Calculated properties

| Compound | Space group | System | Functional | Remark | Result | measured |
|---|---|---|---|---|---|---|
| Hf3Rh4Ni | P4/mmm, #123 | same cell size and shape as Ti3Rh4Ni | GGA-PBEsol | doubtful: the average over energy may be far from the value at the Fermi level itself, and can even change the other way | density of states within about 0.2 eV of the Fermi level 0.433 states/eV per atom | - |
| GaIn3N3As | P3m1, #156 | - | TASK | - | theoretical band gap 0.00 eV | - |
| CoNi2Li | P4/mmm | - | WC | - | theoretical band gap 0.00 eV | - |
| C18H10S2 | P21/c, #14 | - | rVV10 | - | formation energy -0.07 eV/atom | - |
| Ti4CoGa3 | P4/mmm, #123 | - | GGA-PBEsol | - | density of states within about 0.2 eV of the Fermi level 0.850 states/eV per atom; shear modulus (Hill average) 63.22 GPa; Young's modulus (Hill average) 164.8 GPa; elastic constant C11 226.1 GPa; elastic constant C12 84.43 GPa; elastic constant C13 108.3 GPa | - |
| AuCoO2 | P63/mmc, #194 | - | HSE | - | lattice constant a 2.891 Å; density 10.95 g/cm³; mean distance to the nearest neighbour 1.955 Å | - |
| PtCo8 | I4/mmm, #139 | - | GGA-PBEsol | - | magnetic moment 1.50 μB/atom | - |
| Ta3Mo5 | P4/mmm, #123 | - | SG4 | - | formation energy -0.18 eV/atom | - |
| zircon (ZrSiO4) | - | under biaxial strain of +2% in the (110) plane, other dimensions fixed | HSE | - | theoretical band gap 6.26 eV | unstrained ZrSiO4 (body-centred tetragonal, I41/amd): band gap = 6.5 eV (approximate experimental value) |
| In4AsSb3 | R3m, #160 | - | r²SCAN | - | theoretical band gap 0.00 eV | - |
| spinel trinickel tetraselenide | - | biaxial ε_∥ = +1%, (001) plane | PET-OMat-S (machine-learned potential) | - | energy relative to the unstrained cell 1.208 meV/atom; mean in-plane stress, positive in tension 1.066 GPa | - |
| BaGa2Se4 | Cccm | +1.5% biaxial strain in the (010) plane | PET-MAD-S 1.6 (machine-learned potential) | - | volume 29.9 Å³/atom | - |
| C14H4Te12 | P-1, #2 | under 1.5 GPa | r2SCAN+rVV10 | doubtful: the gap is so narrow that the bands may be crossed or inverted | theoretical band gap 0.10 eV | - |
| V2GaC | P63/mmc | - | r²SCAN | - | volume 11.8 Å³/atom | - |
| Ba3SrMg4 | P4/mmm, #123 | under uniaxial strain of +3% in the [001] direction, other dimensions fixed | r²SCAN | - | density of states within about 0.2 eV of the Fermi level 0.859 states/eV per atom; uniaxial stress, positive in tension 0.582 GPa | - |
| PtAg4In | P-6m2, #187 | - | GGA-PBEsol | - | formation energy 0.04 eV/atom | - |
| HfNbCS | P-6m2, #187 | - | LDA | - | density of states within about 0.4 eV of the Fermi level 0.343 states/eV per atom | - |
| CsRb3Pb2Sb4 | Amm2, #38 | - | r²SCAN | - | density 4.823 g/cm³; mean distance to the nearest neighbour 3.300 Å; lattice constant a 6.291 Å; lattice constant b 7.124 Å; lattice constant c 19.83 Å; mean distance from the Pb site to its 4 nearest neighbours 3.215 Å | - |
| A15 Nb3Sb | - | under uniaxial strain of +2% in the [001] direction, other dimensions fixed | r²SCAN | - | density of states within about 0.2 eV of the Fermi level 0.502 states/eV per atom; energy relative to the unstrained cell 6.936 meV/atom; uniaxial stress, positive in tension 6.229 GPa | - |
| Mn2Co3Zn | P-3m1, #164 | - | SOGGA | - | formation energy 0.00 eV/atom | - |
| Ga2TeS | P3m1, #156 | P3m1-ordered, unlike-pair fraction 17% | HSE06+D3 | - | energy relative to the P-3m1 order with 0% unlike pairs 0.254 meV/atom | - |
| Mn4NiIn5 | P4/mmm, #123 | - | r²SCAN | - | formation energy -0.03 eV/atom | - |
| NdCuSn3 | I4mm, #107 | - | HSE | not the ground state | largest spin moment on one atom 3.187 μB | - |
| V2Fe2PtNi3 | I4mm, #107 | same cell size and shape as Mn2Fe2PtNi3 | GGA-PBEsol | - | elastic constant C13 205.6 GPa; elastic constant C33 401.8 GPa; elastic constant C44 165.4 GPa; largest spin moment on one atom 2.447 μB; Poisson's ratio (Hill average) 0.304; longitudinal speed of sound in a polycrystal 6.213 km/s | - |